compound & system & theory & remark & distance from Al to its nearest bonded O neighbour [Å] & maximum Al–O bond length [Å] & interatomic distance of the Al-F bond (substrate to adsorbate) [Å] \\
\hline
pristine am-Al₂O₃ surface & surface Al atom (bonded to 3 O, and to F of the adsorbate; 0.6 Å below the adsorbate-free surface's top heavy atom) beside reacted HF (split into F (on Al) and H (on O)), coverage 0.90 × 10¹⁴ cm⁻² & r2SCAN+rVV10 & one small patch, and a learned potential made the glass; other products may be lower & 1.67 & 1.88 & 1.68 \\